{"formula": "KYbBr₃", "sg": "Pm3̄m", "case": "under biaxial strain of -0.75% in the (111) plane", "xc": "HSE06+BSE", "refractive index at 589 nm with excitons": 1.883}
{"formula": "pyrite-type zinc dioxide", "case": "under uniaxial strain of +1.5% in the [111] direction", "xc": "GGA-PBEsol", "volume [Å³ per atom]": 9.7}
{"formula": "BaMgMnO₄", "sg": "I4mm", "xc": "r²SCAN", "computed band gap [eV]": 0.92}
{"formula": "K₂CdSnBr₆", "sg": "R3", "xc": "DD-RSH-CAM", "computed smallest direct gap [eV]": 3.801}
{"formula": "PdAl₂F₅", "sg": "P4/mmm", "case": "lattice fixed to that of PdTl₂F₅", "xc": "r²SCAN", "density of states within about 0.2 eV of the Fermi level [states/eV per atom]": 0.066}
{"formula": "Mg₂HfZrIr₂Ga₂", "sg": "P4̄m2", "xc": "HSE06", "remark": "doubtful: it includes the strain energy of another functional's geometry", "formation energy [eV per atom]": -0.59}
{"formula": "Ca₄N₂HBr", "sg": "R3̄m", "xc": "r²SCAN", "formation energy [eV per atom]": -1.32}
{"formula": "Ti₂AlC MAX phase", "case": "under uniaxial strain of +1% in the [0001] direction", "xc": "LDA", "density of states within about 0.2 eV of the Fermi level [states/eV per atom]": 0.351}